Calculated properties

According to DFT-r2SCAN, the (10-2) surface of B6AsP5 (C2) has an ionization energy of 5.7 eV.
According to DFT-r2SCAN, the Al₅Zr₂Ge(111) surface (Cmmm, #65) has a work function of 4.3 eV.
According to DFT-r2SCAN, Y2FeB6 (Pbam) has a volume of 10 Å³ per atom.
According to DFT-r2SCAN, Zr3NbAs4 (Pm-3m) has a volume of 20 Å³ per atom.
According to r²SCAN+rVV10, In₂ZnGeN₄ (I-42m, #121) has a shear modulus of 71 GPa and a Young's modulus of 186 GPa.
At the HSE06+D3 level, Ba₂AsF (Pca2₁, #29) shows a formation energy of -2.3 eV per atom.
At the r²SCAN+U level, MoCr₃O₆ (R3, #146) shows a bulk modulus of 222 GPa.
At the the study of doping limits (r²SCAN+rVV10, against HSE06's band edges) level, CdMg₂TeSe₂ (Imm2, #44) shows a p-type doping limit above the valence-band top of -0.22 eV, a n-type doping limit below the conduction-band bottom of -0.11 eV and a higher doping limit of -0.11 eV.
According to r²SCAN+rVV10, ThY₆BaON₇ (P4/mmm, #123) has a density of 6.69 g/cm³, a cohesive energy of 6.45 eV/atom and a states at Fermi level of 0.118 per eV per atom.
At the PET-MAD level, the Ir₁₀Co₈Mn₂B(0001) surface (R-3m, #166) shows an adsorption energy of whole H2O by a learned potential, which relaxed the structures of -1.00 eV.
According to DFT-r2SCAN, the NiThGe₂(111) surface (Cmcm, #63) (spin-restricted) has a surface energy of 1.3 J/m².
At the DFT-PBEsol level, langasite-type Ga₂Sr₃Ge₄O₁₄ shows a binding energy of a hydrogen-like donor of 44.7 meV, an orbital radius of a hydrogen-like donor of 13.1 Å and a static permittivity that screens a point charge of 12.4.